pristine Cu$_2$O (111) facet, surface Cu atom (bonded to 2 H and O, and to C of the adsorbate; 0.6 Å below the adsorbate-free surface's top heavy atom) beside reacted ZnEt2 (split into C2H5Zn (on Cu and O) and C2H5O (with O from the slab, with no bond to the surface)), coverage = 0.81/nm2 by PBEsol ΔSCF on r2SCAN+rVV10 geometries (remark: its lab check passed, but had no case like this; another termination may be more stable; the surface is metastable, as it has a lower form; includes a rearrangement of the slab; other products may be lower; less sure for a transition metal in a compound) → XPS chemical shift of Cu 2p3/2 from the substrate component 0.52 eV